non-crystalline Ga-Zn oxide of metal composition Ga:Zn = 1:1, Ga atom (bonded to 4 O; 2.89 Å from the defect) at an O vacancy (charge +2; the missing O was bonded to 2 Ga and 1 Zn; nearest metals Zn at 1.5 Å, Ga at 2.1 Å, Ga at 2.9 Å, Zn at 3.1 Å and Ga at 3.3 Å); r2SCAN (remark: such values missed their lab check; a learned potential made the glass; includes a lasting rearrangement of the glass); C_Q(⁷¹Ga): -17.5 MHz; quadrupolar asymmetry: 0.72
amorphous 3:2:1 indium-gallium-zinc oxide, O atom (bonded to 1 In and 2 Ga; 3.70 Å from the defect) at interstitial H (charge -1; as a hydroxyl; nearest metals Ga at 2.4 Å, In at 2.8 Å, Zn at 2.9 Å, Zn at 3.0 Å and Ga at 3.6 Å); r2SCAN (remark: not checked against measurements; a learned potential made the glass; it may ionize in a larger cell; metals trap two of the electrons, and in HSE06 such forms are almost never as stable as charge +1; includes a lasting rearrangement of the glass; without the cell's charged background, about 0.2 eV higher per unit of positive charge; with the core hole its sign may differ); initial-state O 1s core-level shift (CLS) from the mean O binding energy in the defect-free film: 0.21 eV; ΔEB(O 1s, initial state) with respect to the same site in the defect-free cell: 0.26 eV
the reaction CHCHCCH* → C2H2* + CHC* on Hf/N-terminated HfN(100); r²SCAN+rVV10//rev-vdW-DF2 (remark: not checked against measurements); ΔrE for separately adsorbed species: 0.64 eV
reaction Mo((CH3)3CN)2Cl2* + O* → Mo(CH3C(CH2)(CH3)N)((CH3)3CN)Cl2* + OH* on Mo(110) precovered with 9.1 O per nm², 1.75 nm² cell; rev-vdW-DF2 (remark: this method missed its lab check on clean surfaces' barriers; an adsorbed state may be short-lived; it may split as it lands); activation barrier from reactants adsorbed at infinite separation: 1.68 eV
Ge dangling bond (backed by three Ge) with added OH near the GeO2/Ge(001) interface, 0.8 Å into the Ge from interface 1; HISS (remark: one site in one model; the site was built around H, so may be tight; a lower structure may be missing; not checked against measurements); OH binding energy (positive = bound) vs. the free radical, charge state 0 before and after: 3.54 eV; energy released on binding a free OH radical, EF at the VBM of Ge: 3.54 eV; OH binding energy vs. the free radical, positive when bound, EF at Ge mid-gap: 3.39 eV; energy released on binding a free OH radical, Fermi level at the conduction band minimum of Ge: 2.93 eV
the gas-phase ligand exchange Si(CH3)3(OCH3) + Al(CH3)3 → Si(CH3)4 + Al(CH3O)(CH3)2; r²SCAN-D4//ωB97X-D3(BJ) (remark: not checked against measurements); molar reaction enthalpy ΔrH at T = 298 K: -38.6 kJ/mol
P-doped silica glass (PSG, atomic P/Si = 1/8, Si32P4O74 supercell), reaction Si-O + CH3OH → Si-OCH3 + H-O of one molecule with one Si-O bond, at one 1.62 Å bond picked as typical, with the attacked Si bonded to 4 O, and the leaving O to 2 Si at an angle of 131° to the bond; r²SCAN+rVV10 (remark: barely checked against measurements; the glass is a bond-switching model; probably about 0.2 eV too low, to judge by coupled cluster on molecules); ETS (vs. free gas + empty glass): 1.74 eV; barrier height from the molecule's lowest-energy configuration adjacent to the bond: 2.12 eV
reaction Ni(dmap)2* → Ni(CH3N(CH3)CH2C(CH3)O)(dmap)* + H* on Al/Ni-terminated NiAl(110) precovered with 4.9 C2H5 per nm², 1.64 nm² cell, dmap: 1-dimethylamino-2-propoxide; RPBE//rev-vdW-DF2 (remark: the barrier may be too high, as the path starts above the reactants' lowest state; it binds differently on the clean surface); change in apparent activation energy relative to the clean surface, both measured from the gas phase: 1.32 eV